Computed values

| Formula | Space group | Case | Functional | Remark | m_loc(C), q = +1, PAW-sphere projection [μB] | m_loc(C), q = 0, PAW-sphere projection [μB] |
|---|---|---|---|---|---|---|
| HfSiO4 | I41/amd | C on O's site | r2SCAN meta-GGA | the spin is unsure; this charge state isn't settled | 0.44 | 0.78 |